Computed values

Compound & Space group & lab value & Theory & Result \\
\hline
rhombohedral Sc$_{14}$Rb$_{4}$Se$_{14}$S$_{7}$ & R3 & - & r2SCAN meta-GGA & net spin moment 0.00 Bohr magnetons per atom \\
orthorhombic perovskite copper selenite & - & CuSeO3 (orthorhombic, Pbca): formation enthalpy = -431.5 kJ/mol (298 K) & r2SCAN+U & E$_{f}$ -0.86 eV atom⁻¹ \\
triclinic Ir$_{7}$As$_{5}$Te$_{2}$Se$_{9}$ (1 0 1) & P1 & - & r2SCAN+rVV10 & surface energy σ 1.23 J/m^2 \\
Cu2GaBTe4 & I-42m & - & r2SCAN+rVV10 & E$_{f}$ -0.07 eV atom⁻¹ \\